Relaxed structures from a DFT study of La on Al's site next to a vacancy of O in Al2O3 (R-3c)

They can include metastable forms and reference structures, such as a clean host or a free molecule. Learned potentials proposed many of the starting structures, and made any amorphous part.

A periodic cell (Al75LaO113, charge +2), relaxed in HSE06:
189
Lattice="4.7596 10.9917 -4.3321 7.1393 -9.6178 -4.3321 -11.8989 -1.374 -4.3321" pbc="T T T"
Al 0.009 -0.004 -11.061
Al -2.393 1.414 -10.553
Al 2.393 1.365 -10.592
Al -0.008 -2.766 -10.51
O -3.108 -2.859 -9.783
O 1.648 -2.859 -9.753
O -0.725 -1.265 -9.771
O -3.301 0.008 -9.769
O 1.45 -0.021 -9.767
O 6.248 -0.005 -9.751
O -0.733 1.25 -9.763
O 1.65 2.851 -9.759
O -3.11 -5.377 -9.74
O -0.934 -4.13 -9.746
O 4.039 -1.264 -9.742
O 4.039 1.258 -9.738
O -3.115 2.871 -9.722
O -0.924 4.131 -9.749
O -3.121 5.381 -9.747
Al -2.391 -1.374 -9.006
Al -4.768 -5.478 -8.909
Al 0.003 -5.517 -8.904
Al 2.393 -1.381 -8.906
Al 7.102 -1.409 -8.899
Al -4.753 2.748 -8.893
Al 4.777 2.737 -8.912
Al 0.005 2.755 -8.917
Al -2.377 6.843 -8.909
Al -4.772 -8.205 -8.423
Al -2.383 -4.144 -8.435
Al 2.383 -4.143 -8.406
Al -4.786 -0.001 -8.413
Al 0.013 0.008 -8.427
Al 4.754 0.002 -8.416
Al -2.376 4.126 -8.421
Al 2.389 4.106 -8.415
Al -4.687 8.265 -8.432
Al 9.292 -0.024 -8.33
O 10.315 1.403 -7.671
O -6.427 8.111 -7.684
O -3.853 -9.64 -7.615
O -1.658 -8.361 -7.58
O 0.728 -6.772 -7.572
O -4.03 -6.742 -7.575
O -6.216 -5.479 -7.568
O -1.457 -5.502 -7.579
O 3.304 -5.51 -7.58
O 0.725 -4.253 -7.597
O -4.016 -4.203 -7.558
O 5.476 -4.224 -7.588
O -6.44 -2.642 -7.591
O -1.638 -2.64 -7.621
O 3.087 -2.641 -7.586
O -3.846 -1.405 -7.615
O 0.889 -1.378 -7.574
O 5.653 -1.383 -7.579
O 10.484 -1.355 -7.624
O -6.416 -0.119 -7.567
O -1.665 -0.105 -7.629
O 3.091 -0.117 -7.592
O -4.014 1.454 -7.562
O 0.728 1.491 -7.602
O 5.475 1.489 -7.571
O -6.203 2.705 -7.568
O 3.302 2.746 -7.58
O -1.448 2.759 -7.603
O -4.022 3.989 -7.566
O 0.734 4.02 -7.589
O 5.481 4.007 -7.571
O -1.643 5.615 -7.59
O 3.111 5.624 -7.579
O -3.854 6.85 -7.586
O 0.943 6.905 -7.569
O -1.677 8.126 -7.577
O -4.011 9.732 -7.552
O -6.421 -8.356 -7.535
O 7.834 -2.645 -7.549
O 7.763 -0.103 -7.504
O 8.062 2.765 -7.538
O -6.395 5.485 -7.488
Al 0.009 -2.79 -6.77
Al 9.496 -2.76 -6.754
Al -4.824 -2.745 -6.772
Al -2.347 1.403 -6.771
Al -7.14 -6.85 -6.73
Al -2.379 -6.879 -6.737
Al 2.38 -6.893 -6.727
Al 4.737 -2.75 -6.743
Al -7.152 1.354 -6.722
Al 2.374 1.375 -6.743
Al 7.095 1.405 -6.703
Al -4.721 5.463 -6.699
Al 0.018 5.503 -6.731
Al 4.744 5.492 -6.736
Al -2.356 9.638 -6.719
Al -2.377 -1.374 -6.482
Al -4.751 -5.502 -6.262
Al 0 -5.521 -6.262
Al 4.77 -5.49 -6.254
Al -7.157 -1.378 -6.261
Al 2.368 -1.368 -6.265
Al -9.528 2.742 -6.255
Al 4.739 2.748 -6.259
Al 0.008 2.764 -6.27
Al -2.381 6.874 -6.258
Al 7.135 6.855 -6.281
Al 2.526 -9.669 -6.229
Al 7.094 -1.375 -6.241
Al -4.762 2.729 -6.248
Al 2.35 6.988 -6.204
O 1.437 -2.767 -5.453
O -0.939 1.387 -5.465
O 1.685 -8.159 -5.404
O 6.313 -7.957 -5.379
O -0.922 -6.879 -5.411
O 3.814 -6.837 -5.401
O -3.105 -5.611 -5.414
O 1.638 -5.616 -5.414
O 6.412 -5.552 -5.412
O -5.449 -4.002 -5.41
O -0.726 -4.013 -5.429
O 4.024 -4.007 -5.421
O -8.034 -2.797 -5.431
O 6.199 -2.735 -5.398
O -10.083 -1.507 -5.399
O -5.494 -1.515 -5.441
O -0.852 -1.459 -5.356
O 4.009 -1.487 -5.42
O -3.114 -0.025 -5.375
O -7.855 0.112 -5.409
O 1.644 0.118 -5.438
O 6.391 0.121 -5.387
O -10.448 1.373 -5.414
O -5.681 1.37 -5.409
O 3.826 1.38 -5.416
O -7.87 2.631 -5.413
O -3.108 2.615 -5.422
O 6.4 2.642 -5.399
O 1.652 2.65 -5.436
O -5.473 4.214 -5.394
O -0.729 4.239 -5.422
O 4.019 4.24 -5.41
O -3.301 5.495 -5.415
O 1.457 5.523 -5.414
O 6.203 5.498 -5.392
O -0.737 6.751 -5.423
O 4.037 6.79 -5.41
O 6.343 8.348 -5.43
O 4.118 -9.703 -5.304
O -3.179 -2.657 -5.299
O 1.663 8.343 -5.247
Al 2.391 -4.143 -4.591
Al -9.504 0.014 -4.575
Al -4.838 -0.007 -4.564
Al 4.735 0.003 -4.577
Al -2.371 4.139 -4.568
Al 2.349 4.131 -4.581
Al 4.698 -8.163 -4.515
Al -2.35 -4.196 -4.55
Al 0.039 0.073 -4.544
Al 4.921 7.959 -4.375
Al 2.357 -6.863 -4.085
Al -4.83 -2.784 -4.078
Al 0.069 -2.807 -4.128
Al 4.745 -2.753 -4.101
Al -7.144 1.37 -4.074
Al 2.372 1.397 -4.09
Al -2.398 1.46 -4.114
Al 4.747 5.377 -4.071
Al -0.006 5.492 -4.082
Al -2.42 -1.4 -4.001
O -1.535 0.024 -3.42
O 0.93 -4.155 -3.256
O 3.096 -2.87 -3.256
O -4.066 -1.284 -3.307
O 0.777 -1.325 -3.346
O -6.214 -0.004 -3.256
O 3.306 0.011 -3.263
O 0.725 1.291 -3.299
O -1.647 2.882 -3.256
O 3.109 -5.387 -3.243
O -1.58 -2.805 -3.235
O -4.013 1.244 -3.246
O 3.11 2.871 -3.249
O 0.922 4.127 -3.25
O 3.104 5.386 -3.25
Al 2.403 -1.356 -2.452
Al 0.014 2.724 -2.418
La -0.394 -0.448 -1.497

A periodic cell (Al75LaO113, charge +1, net moment 1 μB), relaxed in HSE06:
189
Lattice="4.7596 10.9917 -4.3321 7.1393 -9.6178 -4.3321 -11.8989 -1.374 -4.3321" pbc="T T T"
Al 0.009 -0.002 -11.063
Al -2.38 1.404 -10.569
Al 2.394 1.363 -10.594
Al -0.021 -2.771 -10.533
O 1.643 -2.86 -9.75
O -0.722 -1.262 -9.754
O -3.298 0.007 -9.767
O 1.455 -0.01 -9.754
O 6.247 -0.003 -9.754
O -0.727 1.258 -9.756
O 1.653 2.853 -9.759
O -3.106 -5.387 -9.727
O -0.926 -4.142 -9.716
O -3.123 -2.873 -9.744
O 4.04 -1.264 -9.742
O 4.043 1.26 -9.741
O -3.112 2.869 -9.725
O -0.923 4.137 -9.745
O -3.122 5.384 -9.746
Al -2.388 -1.379 -9.011
Al -4.767 -5.469 -8.906
Al 0.005 -5.516 -8.901
Al 2.39 -1.379 -8.911
Al 7.106 -1.407 -8.892
Al 4.783 2.736 -8.914
Al -4.757 2.751 -8.904
Al 0.004 2.758 -8.917
Al -2.379 6.849 -8.907
Al -4.778 -8.197 -8.423
Al -2.376 -4.143 -8.423
Al 2.381 -4.138 -8.42
Al 9.39 -0.082 -8.398
Al -4.778 0.004 -8.427
Al 0.013 0.008 -8.431
Al 4.757 0.002 -8.422
Al -2.38 4.129 -8.423
Al 2.391 4.103 -8.417
Al -4.713 8.256 -8.43
O -3.848 -9.629 -7.614
O -1.651 -8.358 -7.58
O 0.733 -6.77 -7.575
O -4.03 -6.739 -7.571
O -6.216 -5.473 -7.565
O -1.455 -5.506 -7.569
O 3.3 -5.508 -7.586
O 0.731 -4.255 -7.592
O 5.472 -4.222 -7.591
O -6.433 -2.638 -7.597
O -1.636 -2.639 -7.611
O 3.092 -2.639 -7.589
O -3.845 -1.399 -7.614
O 0.893 -1.377 -7.571
O 5.66 -1.376 -7.58
O -6.408 -0.114 -7.575
O -1.664 -0.1 -7.627
O 3.097 -0.116 -7.594
O 10.302 1.438 -7.641
O -4.016 1.463 -7.568
O 0.729 1.493 -7.601
O 5.488 1.485 -7.577
O -6.207 2.725 -7.576
O 3.309 2.741 -7.588
O -1.45 2.765 -7.604
O -4.029 4 -7.573
O 0.734 4.019 -7.592
O 5.484 4.005 -7.576
O -1.643 5.616 -7.59
O 3.112 5.613 -7.586
O -3.847 6.857 -7.586
O 0.942 6.896 -7.578
O -6.42 8.136 -7.63
O -1.67 8.127 -7.575
O -6.423 -8.338 -7.531
O -4.015 -4.205 -7.549
O 7.826 -2.663 -7.53
O 10.433 -1.41 -7.502
O 7.817 -0.115 -7.527
O 8.06 2.77 -7.545
O -6.416 5.551 -7.541
O -4.007 9.732 -7.549
Al 0.012 -2.789 -6.768
Al -4.82 -2.74 -6.771
Al -2.348 1.406 -6.776
Al -2.378 -6.879 -6.735
Al 2.384 -6.892 -6.728
Al -7.147 -6.847 -6.727
Al 9.486 -2.781 -6.723
Al 4.743 -2.746 -6.744
Al -7.144 1.363 -6.732
Al 2.378 1.376 -6.748
Al 7.123 1.387 -6.728
Al -4.751 5.483 -6.726
Al 0.017 5.503 -6.729
Al 4.742 5.485 -6.73
Al -2.353 9.639 -6.723
Al -2.375 -1.368 -6.481
Al -4.75 -5.5 -6.259
Al 0.004 -5.521 -6.262
Al 4.772 -5.488 -6.254
Al -7.157 -1.376 -6.263
Al 2.371 -1.368 -6.267
Al -9.523 2.737 -6.258
Al -4.764 2.742 -6.261
Al 4.752 2.742 -6.261
Al 0.013 2.766 -6.272
Al -2.385 6.872 -6.258
Al 7.12 6.874 -6.262
Al 2.539 -9.673 -6.225
Al 7.112 -1.375 -6.248
Al 2.353 6.975 -6.204
O 1.442 -2.77 -5.455
O -0.938 1.393 -5.475
O 1.688 -8.159 -5.41
O 6.299 -7.908 -5.372
O -0.917 -6.882 -5.413
O 3.813 -6.834 -5.402
O -3.103 -5.61 -5.414
O 1.638 -5.615 -5.412
O 6.415 -5.528 -5.417
O -5.448 -3.999 -5.409
O -0.722 -4.015 -5.43
O 4.024 -4.005 -5.422
O -8.019 -2.797 -5.435
O 6.199 -2.729 -5.396
O -10.042 -1.493 -5.4
O -5.492 -1.511 -5.443
O -0.848 -1.459 -5.363
O 4.012 -1.486 -5.423
O -3.118 -0.017 -5.385
O -7.844 0.119 -5.412
O 1.649 0.123 -5.448
O 6.4 0.12 -5.401
O -10.444 1.375 -5.415
O -5.674 1.377 -5.417
O 3.835 1.376 -5.422
O -7.867 2.629 -5.411
O -3.11 2.621 -5.428
O 6.41 2.638 -5.407
O 1.663 2.654 -5.447
O -5.484 4.223 -5.411
O -0.732 4.236 -5.424
O 4.028 4.221 -5.411
O -3.309 5.494 -5.421
O 1.452 5.509 -5.418
O 6.209 5.496 -5.403
O -0.744 6.746 -5.418
O 4.017 6.725 -5.403
O 6.346 8.369 -5.426
O 4.128 -9.705 -5.319
O -3.18 -2.655 -5.302
O 1.621 8.292 -5.26
Al 2.393 -4.142 -4.582
Al -9.494 0.018 -4.572
Al -4.834 -0.002 -4.568
Al 4.744 0.003 -4.581
Al -2.375 4.144 -4.572
Al 2.362 4.131 -4.582
Al 4.7 -8.175 -4.515
Al -2.344 -4.195 -4.548
Al 0.044 0.079 -4.55
Al 4.761 8.075 -4.43
Al 2.362 -6.86 -4.085
Al -4.825 -2.785 -4.078
Al 0.074 -2.8 -4.125
Al 4.746 -2.75 -4.101
Al -7.139 1.372 -4.081
Al 2.38 1.398 -4.097
Al -2.397 1.463 -4.122
Al 4.748 5.428 -4.083
Al -0.005 5.491 -4.083
Al -2.413 -1.402 -3.994
O 0.797 -1.313 -3.374
O -1.533 0.03 -3.446
O 0.927 -4.151 -3.252
O 3.1 -2.869 -3.258
O -1.582 -2.82 -3.251
O -4.062 -1.283 -3.312
O -6.211 -0.002 -3.262
O 3.315 0.011 -3.269
O -4.011 1.246 -3.252
O 0.733 1.321 -3.329
O -1.649 2.888 -3.261
O 0.924 4.126 -3.251
O 3.105 -5.381 -3.244
O 3.115 2.865 -3.25
O 3.104 5.373 -3.239
Al 2.406 -1.358 -2.443
Al 0.013 2.732 -2.42
La -0.357 -0.401 -1.515

A periodic cell (Al75LaO113, charge +2), relaxed in HSE06:
189
Lattice="4.7596 10.9917 -4.3321 7.1393 -9.6178 -4.3321 -11.8989 -1.374 -4.3321" pbc="T T T"
Al -0.007 0.002 -11.066
Al -0.005 -2.742 -10.587
Al -2.388 1.368 -10.586
Al 2.364 1.372 -10.584
O -0.917 -4.143 -9.778
O -3.101 -2.865 -9.754
O 1.649 -2.859 -9.755
O -0.732 -1.258 -9.752
O 6.235 0.001 -9.781
O -0.733 1.269 -9.76
O -3.102 2.868 -9.754
O -3.096 5.392 -9.764
O -3.121 -5.379 -9.734
O 4.029 -1.249 -9.739
O -3.314 -0.01 -9.749
O 1.452 0.006 -9.749
O 4.031 1.27 -9.746
O 1.643 2.863 -9.743
O -0.913 4.14 -9.749
Al -4.772 -5.512 -8.92
Al 0.01 -5.499 -8.927
Al -2.374 -1.371 -8.859
Al 2.374 -1.369 -8.913
Al 7.134 -1.37 -8.902
Al -4.752 2.749 -8.904
Al -0.022 2.74 -8.907
Al 4.765 2.746 -8.888
Al -2.429 6.856 -8.904
Al -2.353 -4.136 -8.46
Al -4.759 -8.242 -8.418
Al 2.392 -4.125 -8.437
Al -4.779 0.008 -8.447
Al -0.018 0.003 -8.422
Al 4.753 0 -8.407
Al 9.523 0.004 -8.408
Al 2.369 4.01 -8.406
Al -2.382 4.123 -8.428
Al -4.773 8.255 -8.411
O -3.951 -1.45 -7.663
O 0.962 6.886 -7.651
O -3.842 -9.609 -7.578
O -1.654 -8.356 -7.571
O -6.407 -8.35 -7.588
O 0.728 -6.766 -7.578
O -4.026 -6.73 -7.572
O -6.195 -5.46 -7.573
O -1.451 -5.508 -7.585
O 3.307 -5.491 -7.577
O 0.745 -4.257 -7.592
O 5.496 -4.226 -7.589
O -1.574 -2.699 -7.647
O -6.552 -2.645 -7.63
O 3.115 -2.64 -7.598
O 7.87 -2.634 -7.595
O 0.951 -1.369 -7.603
O 5.689 -1.378 -7.598
O 10.439 -1.373 -7.598
O -6.418 -0.122 -7.565
O -1.666 -0.099 -7.604
O 3.114 -0.112 -7.579
O 7.869 -0.115 -7.597
O -4.04 1.494 -7.593
O 0.727 1.488 -7.579
O 5.495 1.48 -7.588
O 10.247 1.489 -7.595
O 3.313 2.715 -7.57
O 8.067 2.739 -7.587
O -6.212 2.755 -7.576
O -1.455 2.76 -7.589
O -4.029 4.023 -7.594
O 0.729 4.01 -7.581
O 5.495 3.999 -7.567
O -6.415 5.612 -7.589
O -1.642 5.635 -7.609
O -3.849 6.87 -7.587
O -6.42 8.137 -7.587
O -1.734 8.142 -7.557
O -4.04 9.737 -7.573
O -3.976 -4.17 -7.493
O 3.127 5.501 -7.485
Al -4.984 -2.773 -6.951
Al 0.078 -2.755 -6.806
Al 4.76 -2.745 -6.765
Al -2.378 1.374 -6.772
Al -7.126 -6.87 -6.744
Al -2.369 -6.873 -6.743
Al 2.379 -6.852 -6.73
Al 9.52 -2.739 -6.748
Al -7.139 1.393 -6.74
Al 2.377 1.358 -6.729
Al 7.142 1.368 -6.743
Al -4.771 5.497 -6.746
Al -0.011 5.478 -6.738
Al 4.804 5.468 -6.693
Al -2.417 9.645 -6.705
Al 0.003 -5.514 -6.285
Al 4.762 -5.507 -6.266
Al 2.388 -1.38 -6.269
Al 7.148 -1.37 -6.259
Al -7.185 -1.336 -6.272
Al -0.003 2.742 -6.256
Al -9.528 2.753 -6.252
Al -4.744 2.759 -6.26
Al 7.145 6.873 -6.263
Al 2.363 -9.571 -6.213
Al -4.735 -5.494 -6.247
Al 4.767 2.742 -6.245
Al -2.404 6.875 -6.241
Al 2.379 6.855 -6.165
La -2.554 -1.689 -5.745
O -0.718 6.772 -5.453
O 4.026 -9.744 -5.441
O 1.639 -8.122 -5.399
O 6.406 -8.144 -5.431
O -0.929 -6.866 -5.395
O 3.833 -6.873 -5.415
O -3.086 -5.597 -5.392
O 1.639 -5.621 -5.415
O 6.408 -5.614 -5.411
O -0.771 -4.005 -5.428
O 4.047 -4.026 -5.419
O -5.407 -3.942 -5.416
O 1.516 -2.813 -5.439
O -8.041 -2.737 -5.417
O 6.228 -2.74 -5.4
O -10.239 -1.483 -5.4
O -5.38 -1.534 -5.448
O -0.436 -1.481 -5.41
O 4.024 -1.499 -5.442
O -7.865 0.114 -5.396
O 1.69 0.124 -5.41
O 6.379 0.109 -5.44
O -3.234 0.337 -5.394
O -10.447 1.377 -5.407
O -5.714 1.401 -5.41
O -0.927 1.372 -5.418
O 3.84 1.386 -5.409
O -7.882 2.64 -5.414
O 1.65 2.641 -5.411
O 6.411 2.636 -5.414
O -3.098 2.707 -5.421
O -5.482 4.238 -5.423
O -0.723 4.246 -5.423
O 4.046 4.228 -5.389
O -3.301 5.509 -5.42
O 1.449 5.496 -5.416
O 6.225 5.501 -5.412
O 4.036 6.77 -5.425
O 1.65 8.355 -5.446
O 6.424 8.358 -5.413
O 3.833 9.606 -5.442
Al 4.765 -8.242 -4.575
Al 2.399 -4.165 -4.582
Al -9.529 0.004 -4.561
Al 4.726 0.001 -4.61
Al 0.061 0.051 -4.561
Al -2.374 4.149 -4.581
Al 2.385 4.116 -4.563
Al 4.772 8.246 -4.567
Al -4.823 0.075 -4.544
Al -2.198 -4.4 -4.388
Al 2.384 -6.881 -4.081
Al 4.71 -2.782 -4.14
Al 0.116 -2.731 -4.099
Al -7.164 1.391 -4.091
Al -2.396 1.429 -4.096
Al 2.391 1.392 -4.085
Al 0.004 5.493 -4.087
Al 4.761 5.492 -4.067
Al -4.928 -2.785 -3.965
O -1.657 -2.86 -3.378
O -3.951 -1.347 -3.407
O 3.117 -5.388 -3.254
O 0.917 -4.142 -3.251
O 3.095 -2.871 -3.254
O -6.206 -0.018 -3.256
O -1.481 -0.036 -3.321
O 3.098 5.388 -3.255
O 0.755 -1.254 -3.214
O 3.282 0.018 -3.241
O -4.048 1.254 -3.208
O 0.728 1.265 -3.246
O -1.646 2.87 -3.245
O 3.108 2.866 -3.238
O 0.922 4.123 -3.244
Al -2.366 -1.375 -2.384
Al 2.393 -1.375 -2.395
Al 0.001 2.749 -2.401
Al 0.02 -0.006 -1.918

A periodic cell (Al75LaO113), relaxed in HSE06:
189
Lattice="4.7596 10.9917 -4.3321 7.1393 -9.6178 -4.3321 -11.8989 -1.374 -4.3321" pbc="T T T"
Al -0.005 -0.002 -11.067
Al -0.008 -2.741 -10.585
Al -2.385 1.356 -10.581
Al 2.381 1.361 -10.587
O -0.916 -4.141 -9.775
O 1.65 -2.856 -9.757
O -0.729 -1.257 -9.751
O 4.042 -1.253 -9.757
O 1.462 -0.002 -9.754
O 6.237 0.002 -9.775
O -0.72 1.271 -9.772
O 4.039 1.262 -9.752
O -3.114 2.853 -9.755
O -0.933 4.11 -9.753
O -3.113 -5.388 -9.748
O -3.099 -2.866 -9.749
O -3.314 -0.012 -9.747
O 1.652 2.834 -9.742
O -3.123 5.37 -9.749
Al -4.761 -5.508 -8.913
Al 0.002 -5.491 -8.912
Al 2.388 -1.37 -8.912
Al 7.138 -1.377 -8.907
Al -4.768 2.748 -8.908
Al -0.005 2.739 -8.91
Al 4.753 2.746 -8.9
Al -2.417 6.856 -8.905
Al -2.377 -1.377 -8.821
Al -4.761 -8.255 -8.423
Al -2.371 -4.126 -8.433
Al 2.39 -4.118 -8.433
Al -4.766 -0.01 -8.432
Al -0.009 -0.001 -8.428
Al 4.765 0.003 -8.426
Al 9.519 -0.002 -8.412
Al -2.39 4.122 -8.43
Al 2.371 4.088 -8.418
Al -4.767 8.251 -8.418
O -3.838 -9.626 -7.589
O -6.413 -8.366 -7.592
O -1.662 -8.358 -7.576
O -4.036 -6.774 -7.585
O 0.714 -6.752 -7.573
O -6.222 -5.512 -7.593
O -1.466 -5.503 -7.575
O 3.304 -5.48 -7.569
O -4.037 -4.259 -7.581
O 0.745 -4.253 -7.594
O 5.5 -4.231 -7.582
O -1.575 -2.687 -7.645
O -6.457 -2.648 -7.598
O 3.131 -2.635 -7.6
O 7.876 -2.632 -7.584
O -3.924 -1.441 -7.643
O 0.962 -1.375 -7.606
O 5.691 -1.371 -7.594
O 10.441 -1.374 -7.593
O -6.415 -0.108 -7.576
O 3.125 -0.109 -7.585
O 7.869 -0.113 -7.592
O -1.656 -0.046 -7.64
O -4.051 1.51 -7.603
O 0.733 1.478 -7.576
O 5.492 1.487 -7.59
O 10.245 1.483 -7.59
O 3.305 2.741 -7.578
O 8.06 2.737 -7.585
O -6.228 2.759 -7.583
O -1.454 2.762 -7.592
O -4.043 4.025 -7.597
O 0.727 3.992 -7.573
O 5.48 4.01 -7.576
O -6.416 5.613 -7.593
O -1.662 5.6 -7.576
O 3.094 5.604 -7.585
O -3.841 6.877 -7.586
O -6.417 8.134 -7.587
O -1.646 8.124 -7.592
O -4.025 9.73 -7.579
O 0.897 6.813 -7.51
Al -4.852 -2.809 -6.799
Al 0.066 -2.763 -6.786
Al -2.391 1.405 -6.783
Al -7.143 -6.886 -6.742
Al -2.391 -6.882 -6.736
Al 2.362 -6.841 -6.722
Al 4.772 -2.744 -6.749
Al 9.524 -2.745 -6.737
Al -7.14 1.39 -6.737
Al 2.39 1.366 -6.738
Al 7.138 1.367 -6.736
Al -4.767 5.504 -6.745
Al -0.023 5.456 -6.71
Al 4.751 5.494 -6.738
Al -2.375 9.611 -6.742
Al -4.775 -5.521 -6.266
Al -0.022 -5.488 -6.256
Al 4.764 -5.504 -6.259
Al -7.143 -1.357 -6.264
Al 2.395 -1.388 -6.26
Al 7.154 -1.372 -6.253
Al 0.002 2.733 -6.26
Al -9.528 2.752 -6.255
Al -4.752 2.767 -6.257
Al 4.766 2.752 -6.257
Al -2.375 6.876 -6.261
Al 7.134 6.864 -6.257
Al 2.376 -9.585 -6.241
Al 2.356 6.85 -6.248
La -2.459 -1.502 -5.672
O 4.031 -9.733 -5.432
O 6.405 -8.151 -5.436
O 1.638 -8.128 -5.397
O -0.931 -6.87 -5.408
O 3.833 -6.867 -5.406
O -3.139 -5.679 -5.41
O 1.637 -5.62 -5.409
O 6.413 -5.621 -5.418
O -5.559 -4.052 -5.443
O -0.755 -3.976 -5.425
O 4.059 -4.024 -5.414
O 1.562 -2.83 -5.44
O -8.059 -2.738 -5.414
O 6.225 -2.749 -5.419
O -10.238 -1.483 -5.4
O -5.453 -1.486 -5.437
O -0.32 -1.481 -5.399
O 4.04 -1.493 -5.425
O -7.871 0.116 -5.408
O 1.717 0.133 -5.408
O 6.39 0.111 -5.441
O -3.322 0.457 -5.396
O -10.444 1.366 -5.416
O -5.74 1.424 -5.406
O -0.935 1.362 -5.422
O 3.856 1.388 -5.411
O -7.894 2.647 -5.408
O 1.653 2.634 -5.408
O 6.406 2.637 -5.421
O -3.094 2.762 -5.432
O -5.489 4.245 -5.421
O -0.716 4.229 -5.408
O 4.025 4.239 -5.419
O -3.305 5.525 -5.417
O 1.458 5.484 -5.392
O 6.205 5.495 -5.42
O -0.735 6.751 -5.403
O 4.019 6.771 -5.438
O 1.652 8.358 -5.433
O 6.417 8.353 -5.408
O 3.833 9.62 -5.428
Al 4.759 -8.243 -4.571
Al -2.464 -4.209 -4.56
Al 2.418 -4.162 -4.576
Al -9.522 -0.001 -4.567
Al 4.757 -0.004 -4.586
Al 0.089 0.055 -4.552
Al 2.382 4.119 -4.567
Al -2.371 4.174 -4.575
Al 4.761 8.242 -4.574
Al -4.863 0.068 -4.54
Al 2.372 -6.886 -4.083
Al -4.765 -2.854 -4.122
Al 0.09 -2.756 -4.095
Al 4.748 -2.768 -4.108
Al -7.175 1.404 -4.09
Al 2.415 1.387 -4.092
Al -2.425 1.456 -4.098
Al 0.015 5.498 -4.08
Al 4.755 5.498 -4.092
O -3.981 -1.277 -3.36
O 3.107 -5.398 -3.252
O -1.66 -2.808 -3.334
O -1.488 -0.026 -3.343
O 3.104 5.385 -3.255
O 0.93 -4.136 -3.246
O 3.116 -2.874 -3.24
O 0.765 -1.256 -3.198
O -6.228 0.009 -3.249
O 3.308 0.007 -3.244
O -4.061 1.29 -3.196
O 0.741 1.265 -3.247
O -1.648 2.872 -3.242
O 3.112 2.866 -3.245
O 0.923 4.117 -3.24
Al -2.378 -1.369 -2.384
Al 2.407 -1.379 -2.393
Al 0.001 2.746 -2.401
Al 0.026 -0.015 -1.916
